## CoInCrS4 (space group Imma)
r²SCAN results
enthalpy of formation: -0.77 eV per atom

## chalcopyrite ZnGeP$_2$
r²SCAN results
enthalpy of formation: -0.29 eV per atom
experiment: formation enthalpy = -96.7 kJ/mol

## LiMnRuAs (space group Cmme)
r²SCAN results
enthalpy of formation: -0.26 eV per atom

## Y$_7$Te$_8$I$_5$ (space group Imm2, #44)
r2SCAN+rVV10 results
enthalpy of formation: -1.60 eV per atom

## RbNbCl3 (space group P63/mmc)
GGA-PBE results
enthalpy of formation: -1.40 eV per atom

## Eu3Be2Si4 (space group P-62m)
r²SCAN results
enthalpy of formation: -0.56 eV per atom

## Ni$_5$V$_2$O$_8$F$_4$ (space group C2/m, #12)
r2SCAN+rVV10 results
enthalpy of formation: -2.08 eV per atom

## BaPdS$_2$ (space group Cmcm, #63)
rev-vdW-DF2 results
enthalpy of formation: -1.32 eV per atom

## cubic CsPbF$_3$
GGA-PBE results
enthalpy of formation: -2.51 eV per atom

## Ba$_3$Nb$_2$O$_8$ (space group Cm, #8)
r2SCAN+rVV10 results
enthalpy of formation: -3.21 eV per atom

## Ac$_2$TeI$_4$ (space group C2/m, #12)
r²SCAN results
enthalpy of formation: -1.84 eV per atom

## KNaO (space group P-62m)
r²SCAN results
enthalpy of formation: -1.20 eV per atom

## RbZr$_4$Br$_5$ (space group P2$_1$/m, #11)
r²SCAN results
enthalpy of formation: -1.31 eV per atom

## LiCuCr$_2$Se$_4$ (space group R3m, #160)
r2SCAN+rVV10 results
enthalpy of formation: -0.84 eV per atom

## ZnIn$_2$SnN$_4$ (space group I$\bar{4}$2m, #121)
r²SCAN results
enthalpy of formation: -0.07 eV per atom

## olivine-type LiMgPO$_4$
r2SCAN0 results
enthalpy of formation: -2.83 eV per atom